First-principles data

compound & space group & system & observed & method & remark & VBM depth below vacuum [eV] \\
\hline
ordered In$_{0.25}$Ga$_{0.75}$N & Cm & (0 1 0) surface plane, 8.2 Å thick & - & HSE06@PBE & - & 6.4 \\
corundum-type In$_2$O$_3$ & - & (0001) surface plane, 7.2 Å thick & In2O3 (Ia-3): ionisation energy = 8.15 eV & DFT (PBEsol) & - & 6.8 \\
ordered Cd$_{0.5}$Hg$_{0.5}$S$_{0.5}$Se$_{0.5}$ & R3m & (11$\bar{2}$0) surface plane, 8.4 Å thick & - & DFT (PBE) & - & 5.5 \\
alpha-GeTe & R3m & (11-20) surface, 6.2 Å film & - & HSE06@PBE & - & 4.9 \\
Sb$_2$Se$_2$Te & R$\bar{3}$m & nanosheet, 1L & - & PBE+D3(BJ) & - & 5.4 \\
wurtzite ZnS & P63mc & (11-20) surface, 3.8 Å film & ZnS (phase not stated): ionisation energy = 7.5 eV (photothreshold) & vdW-DF2 & - & 6.7 \\
GaAl$_2$N$_3$ & P$\bar{3}$m1 & (11$\bar{2}$0) surface plane, 5.8 Å thick & - & r2SCAN meta-GGA & - & 4.8 \\
BN & Fmm2 & nanosheet, 3L & - & rev-vdW-DF2 & - & 5.9 \\
Ag$_4$WO$_4$ & I4/mmm & (0 0 1) surface plane, 9.7 Å thick & - & revTPSS & - & 5.2 \\
2H-MoTe$_2$ & - & nanosheet, 1L & MoTe2 (P63/mmc): ionisation energy = 4.9 eV ((0001) face, photoemission) & HSE06@PBE & - & 5.0 \\
La$_2$ScInO$_6$ & P2$_1$/c & (0 1 0) surface plane, 5.9 Å thick & - & WC & - & 5.3 \\
ordered AlTe$_{0.5}$Se$_{0.5}$ & - & S replacing Se in a sheet, on 1 of 12 sublattice sites & - & HSE06 hybrid DFT & doubtful & 5.8 \\